## La2GaBi [Cmcm]
r²SCAN+rVV10 results
formation energy: -0.93 eV/atom

## TlZnF6 [R-3]
r2SCAN results
formation energy: -1.90 eV/atom

## Y3Fe8Ni [R-3m]
r2SCAN results
formation energy: -0.05 eV/atom

## Y5ScIr6 [Cmmm]
r2SCAN results
formation energy: -0.88 eV/atom

## In2HfI4Br2 [C2/m]
r²SCAN+rVV10 results
formation energy: -0.95 eV/atom

## YPd6Cu5 [Cmmm]
r2SCAN results
formation energy: -0.32 eV/atom

## Rb4PtO4 [C2/m]
r2SCAN results
formation energy: -1.23 eV/atom

## FrCm(SO4)2 [P-3]
r2SCAN results
formation energy: -2.17 eV/atom

## Rb3KNp2Se6 [C2/m]
r²SCAN+rVV10 results
formation energy: -1.57 eV/atom

## Mg2IrIn3 [P63/mmc]
r2SCAN results
formation energy: -0.10 eV/atom

## Na10SrSi12 [I-43m]
r2SCAN results
formation energy: -0.05 eV/atom

## Ta3V8W [P3m1]
r2SCAN results
formation energy: -0.13 eV/atom

## Ba3GaAs3 [Pnma]
r²SCAN+rVV10 results
formation energy: -1.20 eV/atom

## Rb2Ni3PdF12 [R-3m]
r²SCAN+U results
formation energy: -2.28 eV/atom

## Na2SrGdF8 [I-4m2]
r2SCAN results
formation energy: -3.47 eV/atom

## RhPd4Ag [Fddd]
r2SCAN results
formation energy: 0.05 eV/atom

## RaTe3 [P-421m]
r²SCAN+rVV10 results
formation energy: -1.05 eV/atom

## Sc3SiN2 [P63/mmc]
r2SCAN results
formation energy: -1.65 eV/atom

## Sc2MgPd5 [Pbam]
r2SCAN results
formation energy: -0.88 eV/atom

## CsHI [Immm]
r²SCAN+rVV10 results
formation energy: -1.13 eV/atom

## Sr8Ga2O [C2/m]
r²SCAN+rVV10 results
formation energy: -0.65 eV/atom

## TiIrAl3 [Pm-3m]
r2SCAN results
formation energy: -0.70 eV/atom

## C33H24N4 [P1]
r²SCAN+rVV10 results
formation energy: 0.04 eV/atom

## CoSn2 [Fm-3m]
r2SCAN results
formation energy: 0.06 eV/atom

## La6CoIrSn2 [C2/m]
r2SCAN results
formation energy: -0.59 eV/atom

## Y2NiB4O10 [P21/c]
r²SCAN+U results
formation energy: -3.00 eV/atom

## Sr3Pt2Au2Ge4 [Immm]
r2SCAN results
formation energy: -0.79 eV/atom

## CaNiCuSi2 [I-4m2]
r2SCAN results
formation energy: -0.52 eV/atom

## LaPuO2Te [I4mm]
r2SCAN results
formation energy: -3.10 eV/atom

## W3Co3C [Fd-3m]
r2SCAN results
formation energy: 0.04 eV/atom

## LaZn6 [Pnma]
r2SCAN results
formation energy: -0.27 eV/atom

## C2H9ClFeN3O3S [P-1]
r²SCAN+rVV10 results
formation energy: -0.45 eV/atom